[r2SCAN+D3(BJ)+SOC] cesium iridium hydride (Cs3IrH6) (space group No. 225), (110) surface, 12.7 Å film: electron affinity = 1.0 eV
[DFT-PBEsol] strontium vanadium oxide (SrVO3) (space group No. 11), (010) surface, 7.9 Å film: net moment = 0.2 μB/atom
[DFT-PBEsol] Ta7Ir6 (space group R-3m): energy of formation = -0.5 eV/atom
[DFT-PBEsol] Mg2YIn3 intermetallic (space group No. 65): computed band gap = 0.0 eV
[r2SCAN+SOC] SrZrPt2 (space group P4/mmm), (110) surface, 9.6 Å film: work function = 3.0 eV
[DFT (LDA)] Cd7Se5Te2 (space group No. 119), neutral Cd_Te, 28-atom cell, from the pure elements (remark: doubtful: it includes the strain energy of another functional's geometry): defect formation energy = 2.8 eV
[MS1] hafnium niobium tungsten carbide (Hf2Nb2WC5) (space group No. 160), Si_C (next to 6 Hf), 1 in 20 (remark: doubtful: it includes the strain energy of another functional's geometry): substitution energy = 4.0 eV
[DFT-PBEsol] Y2Se2Te(010) surface (space group No. 71), 8.4 Å film: electron affinity = 3.8 eV